Simulation summary

Compound; Space group; Method; Average distance from the Zr site to its 4 nearest neighbors [angstrom]
ZnInGaZrN4; Pm; r2SCAN; 2.070